First-principles data

| Crystal | Space group | Case | Functional | Result |
|---|---|---|---|---|
| intermetallic Ag5Cu2 | #12 | - | DFT (PBEsol) | volume 15 Å³ per atom |
| K3 Nb1 O2 S2(110) slab | #42 | 17.2 Å thick film | DFT (PBEsol) | calculated band gap 2.8 eV |